{"compound": "one W atom on free-standing monolayer h-BN with a single B vacancy whose 3 rim atoms are replaced by O", "system": "at the transition state for passing through", "method": "r2SCAN+rVV10", "remark": "the top is a crossing of two electronic states", "closest W–N distance [Å]": 2.30, "sheet deformation energy [eV]": 8.20}